Computed values

4H-SiC(11-20) with all other sites capped by H, reaction CH3* → CH3(g) (desorption of a radical) at a surface Si atom, H on an adjacent C, 1.07 nm² surface cell; ωB97M-V//r2SCAN+rVV10 (remark: not checked against measurements); E<sub>desorption</sub> 4.06 eV
otherwise clean GaAs(001)-β2(2×4), reaction CH3* → CH3(g) (desorption of a radical) at a surface Ga atom at the trench's edge, a neighbouring As bears nothing, 2.55 nm² cell; HSE06-D3(BJ)//r2SCAN+rVV10 (remark: not checked against measurements); E<sub>desorption</sub> 1.69 eV
hydrogen-terminated GaN(0001) surface, reaction H* → H(g) (desorption of a radical) at a surface Ga atom, θ(H) = 3/4, in-plane cell area 1.05 nm²; RPBE//r2SCAN+rVV10 (remark: not checked against measurements); E<sub>desorption</sub> 3.33 eV
H:In<sub>0.5</sub>Ga<sub>0.5</sub>P(001)-2×2, reaction H* → H(g) (desorption of a radical) at a surface P atom, a single H on every dimer, surface cell of 1.28 nm²; RPBE//r2SCAN+rVV10 (remark: not checked against measurements; one random arrangement of the alloy); E<sub>desorption</sub> 3.18 eV